DFT results

With HSE06 hybrid DFT, we obtain for a Pd interstitial defect in MgZnSe2 (P-4m2) (an ordered alloy) (remark: a lower state may be missing; less sure for a partly filled d or f shell; a charge may not be stable; the host's gap may be too narrow; this method missed its lab check) a double donor level (2+/+) above E_v of 0.12 eV and a double donor level (2+/+) below E_c of 2.82 eV.